According to PBEsol+DMFT at 600 K with a fixed double counting, paramagnetic, FeNbSe2 (space group P3m1) (double counting: fixed, kelvin: 600) has a DMFT gap in the paramagnetic phase of 0.0 eV, a correlation-induced mass enhancement calculated with DMFT of 1.9, a coefficient of the T-linear electronic heat capacity per formula unit in DMFT of 14.4 mJ/(mol K²), a largest long-lived local moment along one axis in paramagnetic DMFT of 0.7 μ_B and a maximum DMFT instantaneous local moment √⟨m_z²⟩ of 1.85 μ_B. According to r2SCAN, K2NaVF6 (space group Fm-3m) has a theoretical direct band gap of 1.00 eV. At the r²SCAN+U level, K2CoO3 (space group C2/m) shows an average volume per atom of 17.0 Å3/atom. According to r2SCAN, AlCoSi (space group P4mm, No. 99) has a density of 4.72 g/cm³, a decomposition energy ΔE$_d$ (compound minus competing phases) of 94 meV per atom, an E$_{coh}$ per atom of 4.67 eV atom⁻¹ and a Fermi-level density of states of 0.29 per eV per atom.